Formula  Space group  Method  DOS within ~0.2 eV of EF [states/eV per atom]  Hill-averaged shear modulus GH [GPa]  Hill-averaged Young's modulus [GPa]  C11 [GPa]  C12 [GPa]  C13 [GPa]
Sc2Pd2Sn  P4/mbm  PBEsol  0.528  38.73  104.4  170.4  89.88  93.61